Computed values

According to PBEsol, a neutral nickel vacancy (V_{Ni}) (next to 8 Al, 2 Co and 4 Rh) in Al7CoNi3Rh3 (P1) (relative to the pure elements, supercell of 28 atoms) has a defect formation energy of 1.02 eV.